- SnGa$_{2}$MgN$_{4}$ (I-42m), (001) surface, terminated by a half-occupied layer of Ga over 2 N, from the bulk band edges: DFT (r2SCAN) electron affinity χ 3.5 eV